| Crystal | Space group | Case | Method | Remark | Result |
|---|---|---|---|---|---|
| extra Sr atom in amorphous sp²-bonded BN | - | q = +2, cell-to-cell mean | DD-PBE0 on r2SCAN geometries | not checked against measurements; the glass is a bond-switching model; the glass settles at the lowest site, which raises the barrier | barrier to migrate 10 Å from its lowest site 2.87 eV |
| amorphous InGaZnO4 of low density (5.53 g/cm³) | - | O atom (bonded to 2 Ga and 1 Zn; to 1 In, 2 Ga and 1 Zn without the defect; 3.92 Å from the defect) at an O vacancy with one H 2.7 Å away (charge -1; as H on metal; the missing O was bonded to 2 In and 1 Zn; the metals nearest to the vacant site are Zn at 1.7 Å, In at 1.7 Å, In at 2.3 Å, Zn at 3.2 Å and In at 3.3 Å) | r2SCAN meta-GGA | such values missed their lab check; a learned potential made the glass; metals trap two of the electrons, and in HSE06 such forms are almost never as stable as charge +1; the sign means little, as η is near 1 | quadrupole coupling C_Q of ¹⁷O 2.63 MHz; field-gradient asymmetry η 0.94 |
| H interstitial near the amorphous HfO2/amorphous In2O3 interface | - | depth of 3.4 Å in amorphous HfO2 from interface 1, 1 O neighbor(s) in charge state +1, 2 Hf neighbor(s) in charge state -1 | HISS | one site in one model; one charge is only metastable; its depth differs with its charge; the same calculation in HSE06 missed its lab check | transition level above valence band of amorphous In2O3 (+1/0) 6.51 eV |
| OH-terminated α-cristobalite SiO2(101) with 4.9 single Si-OH groups per nm² | - | band of the Mo-N stretch of N bonded to two C and Mo (3 modes per cell) at the reacting site after the step O-H* + Mo(NMe2)4 → O-Mo(NMe2)3* + HNMe2, 1.6 nm² supercell | r2SCAN+rVV10 | the product may have lower forms | mean length of the stretching bonds 1.935 Å; Cartesian force constant between the bond's two atoms (along the bond) 18.3 eV/Å² |
| m-HfO2(001) between two TaC(001) contacts | - | Ta atom (bonded to 5 C at 2.15 to 2.29 Å; 2.4 Å from the defect's centre; 4.4 Å into the electrode from the electrode's outer plane) at a C vacancy (4.4 Å into the electrode from the electrode's outer plane) in a stack | PBEsol ΔSCF on r2SCAN geometries | atoms' shifts narrowly missed their lab check; one small model of the interface; the stack has a lower, rebuilt form | core-level Ta 4f binding-energy shift (relative to the same atom without the defect) -0.20 eV; initial-state part of the Ta 4f shift (relative to the same atom without the defect) -0.20 eV; final-state (screening) part of the Ta 4f shift (relative to the same atom without the defect) 0.00 eV |
| Si3N4/Al0.25Ga0.75N structure with polar interfaces | - | N atom (bonded to 3 Si at 1.70 to 1.78 Å; 1.8 Å from the defect's centre; 3.7 Å into the amorphous Si3N4 from the interface at the N face (000-1) of Al0.25Ga0.75N) at a Si dangling bond (backed by three N) (charge 0; spin moment 1 μB; 5.1 Å into the amorphous Si3N4 from the interface at the N face (000-1) of Al0.25Ga0.75N) in a stack | HSE06 ΔSCF | atoms' shifts narrowly missed their lab check; one small model of the interface; the mean of any spin-split line | core-level N 1s binding-energy shift (relative to the same atom without the defect) -0.05 eV |
| Al(CH3)2Cl on NiAl(110), Al/Ni-terminated, precovered with EtCp at 3.0 nm⁻² | - | 1.64 nm² surface supercell | r2SCAN+rVV10//rev-vdW-DF2 | the same calculation in rev-vdW-DF2 missed its lab check on clean surfaces; it may split as it lands; the clean surface's cell may differ in width; it binds differently on the clean surface | change in adsorption energy from the clean surface (positive if weaker) 0.03 eV |
| the reaction HCOOH* → HCO* + OH* on Ru(10-15) precovered with 2.4 Me-amd per nm² | - | 1.69 nm² cell, Me-amd: N,N'-dimethylacetamidinate | optB88-vdW//rev-vdW-DF2 | the same calculation in rev-vdW-DF2 missed its lab check on clean surfaces' barriers | activation barrier from the adsorbed reactant 0.18 eV |
| amorphous Ga2O3 | - | O atom (bonded to 3 Ga; 2.48 Å from the defect) at an O vacancy holding one H (charge +1; as H on metal; the missing O was bonded to 3 Ga; nearest metals Ga at 1.9 Å, Ga at 2.1 Å, Ga at 2.1 Å, Ga at 3.0 Å and Ga at 3.2 Å) | LAK on r2SCAN geometries | such values missed their lab check; a learned potential made the glass | quadrupole coupling C_Q of ¹⁷O 4.22 MHz |
| clean W(110) | - | O atom (bonded to H, and to 3 W of the surface) of intact adsorbed OH, coverage 0.88 × 10¹⁴ cm⁻² | RPBE ΔSCF on r2SCAN+rVV10 geometries | its lab check passed, but had no case like this | core-level O 1s binding energy (from the Fermi level, calibrated to one measured line) 532.68 eV |
| gas-phase ligand exchange Pt(MeCp)(CH3)3 + SiH(CH3)3 → PtH(MeCp)(CH3)2 + Si(CH3)4 | - | - | transition-state theory with Eckart tunneling on PBE0-D3(BJ)//ωB97X-D3(BJ) | not checked against measurements; part of the path wasn't followed, so the barrier may be higher; a far lower saddle may exist; another path may be far faster | log10 of the rate constant in cm³ molecule⁻¹ s⁻¹ (100 °C, high-pressure limit) -39.9; log10 of the rate constant in cm³ molecule⁻¹ s⁻¹ (200 °C, high-pressure limit) -35.0; log10 of the rate constant in cm³ molecule⁻¹ s⁻¹ (300 °C, high-pressure limit) -31.7; log10 of the rate constant in cm³ molecule⁻¹ s⁻¹ (400 °C, high-pressure limit) -29.3 |
| clean Mo(110) | - | C atom (bonded to H and 2 C, and to Mo of the surface; C-C 1.43 to 1.46 Å, C-surface Mo 2.21 Å; one of 2 alike) of intact adsorbed benzaldehyde, coverage 0.89 × 10¹⁴ cm⁻² | RPBE ΔSCF on r2SCAN+rVV10 geometries | not checked against measurements | core-level C 1s binding-energy shift (relative to C bonded to H and 2 C in gaseous benzaldehyde, C-C 1.38 to 1.39 Å, after adding the adsorbate-free surface's work function) -2.18 eV |
| 4H-SiC | - | Ti–Si defect pair (TiSi–SiC), 4H polytype, charge +3, spin 1/2, on the quasi-cubic site of C and the quasi-cubic site of Si, about Cs symmetry, nucleus: Si with 3 C at 1.78 to 1.88 Å and 1 Ti at 2.25 Å, 2.25 Å from the atom with the most spin | r2SCAN on HSE06 geometries | the ground state is unsure | net spin on the atom (in its Voronoi cell) -0.021 electrons |
| alpha-quartz GeO2 | P3121 | S on O's site, net spin 0 μB at charge +2 and 1 μB at charge +1, in a metastable form at charge +1 | DD-r2SCAN + one-dimensional multiphonon theory with HSE06 coupling | it has rearranged away from the named sites; the same atoms are lower as another defect; from an extrapolated curve; other routes probably dominate; such values missed their lab check badly, and real capture can be far faster | direct multiphonon capture cross-section at 300 K (electron capture at charge +2) 1.1e-19 cm² |
| isolated slab of 6 cation layers cleaved from bulk rutile TiO2 (P42/mnm) along the (110) plane | - | dopants in the second cation layer: 1 Ce for Ti in a bare 2×1 cell of 38 Å² | r2SCAN on r2SCAN+rVV10 geometries | the same calculation in r2SCAN+rVV10 missed its lab check | segregation energy from the film's middle (negative if favorable) -0.085 eV per Ce |
| Ir(111) with 0.25 ML of O in fcc hollows, (2×2) | - | band of the symmetric Ir-O stretch of O bonded to two Ir and Ru (one mode per cell) at the reacting site after the step RuCp2 → Ru(C5H5)* + C5H5*, 1.0 nm² supercell | r2SCAN+rVV10 | the product may have lower forms | mean length of the stretching bonds 2.093 Å; Cartesian force constant between the bond's two atoms (along the bond) 4.8 eV/Å² |
| hydroxylated monoclinic HfO2(-111), with 2.3 terminal OH, 2.3 bridging OH and 2.3 H2O per nm² | - | F atom (bonded to Mo, and to Hf of the surface; accepting an H bond from O; F-Mo 2.12 Å, F-surface Hf 2.16 Å; one of 2 alike) of intact adsorbed MoF6, coverage 0.76 per nm² | r2SCAN ΔSCF on r2SCAN+rVV10 geometries | its lab check passed, but had no case like this; a bond of the surface opens | core-level F 1s binding energy (from the vacuum level of the adsorbate-free surface, calibrated to one measured line) 689.58 eV |
| amorphous In-Ga-Zn-O (In:Ga:Zn = 3:1:1) | - | 14 Ga atoms, melt-quench model no. 7, without defects | r2SCAN meta-GGA | such values missed their lab check; a learned potential made the glass | mean size of the quadrupole coupling C_Q of ⁷¹Ga (over all) 18.4 MHz; mean size of the quadrupole coupling C_Q of ⁷¹Ga (over the 6 bonded to 4 O) 19.2 MHz; mean size of the quadrupole coupling C_Q of ⁷¹Ga (over the 8 bonded to 5 O) 17.8 MHz |
| reaction Al(CH3CH(CH2)CH3)3* → Al(CH3CH(CH2)CH3)2* + CH3CH(CH2)CH3* on Al/Sc-terminated Al3Sc(111) precovered with 2.5 (Cp) per nm² | - | 2.03 nm² surface supercell | rev-vdW-DF2 | this method missed its lab check on clean surfaces' barriers; the surface itself rearranges; it binds differently on the clean surface | energy of the transition state less that on the clean surface, both relative to the gas 1.10 eV |
| amorphous In-Ga-Zn-O (In:Ga:Zn = 1:3:6) | - | O atom (bonded to 1 In and 3 Zn; 3.98 Å from the defect) at an O vacancy holding two H (charge +2; as one H on metal and a hydroxyl; the missing O was bonded to 2 Ga and 1 Zn; nearest metals Ga at 1.8 Å, Ga at 1.9 Å, Zn at 2.6 Å, Zn at 3.2 Å and Ga at 3.4 Å) | HSE06 on r2SCAN geometries | such values missed their lab check; a learned potential made the glass | quadrupole coupling C_Q of ¹⁷O 2.31 MHz |
| additional B atom in a-Ru50Ta50 | - | in one cell, at the highest saddle of the easiest endless path, with nearby atoms Ru 2.02, Ru 2.09, Ta 2.24, Ta 2.26, Ta 2.28, Ta 2.74, Ta 2.84 Å away, without zero-point energy | PBEsol on rescaled r2SCAN geometries | not checked against measurements; a learned potential made the glass | activation energy of permeation (per atom, from α-rhombohedral B) 0.38 eV; activation energy of diffusion 1.74 eV |
| clean Cu(111) | - | adsorbed product of the step NMe2* → NMe* + CH3* (earlier: NMe2 is adsorbed alone), coverage 1.14 × 10¹⁴ cm⁻² | r2SCAN on r2SCAN+rVV10 geometries | the product may have lower forms | work function with the adsorbate 4.24 eV |
| amorphous In-Ga-Zn oxide (In:Ga:Zn = 1:4:1) | - | O atom (bonded to 1 In, 1 Ga and 1 Zn; 2.78 Å from the defect) at interstitial H (charge -1; as H on metal; nearest metals Ga at 1.8 Å, In at 1.9 Å, Ga at 2.8 Å, Ga at 3.0 Å and Zn at 3.2 Å) | r2SCAN meta-GGA | such values missed their lab check; a learned potential made the glass; usually not the lowest form at this charge | quadrupole coupling C_Q of ¹⁷O 5.00 MHz; field-gradient asymmetry η 0.63 |
| NbB2 | P6/mmm | Ga migration by the vacancy mechanism, on Nb's site, paired with a vacancy of Nb | PBEsol on r2SCAN geometries | the same calculation in r2SCAN missed its lab check | activation energy of diffusion at a fixed vacancy concentration 4.54 eV |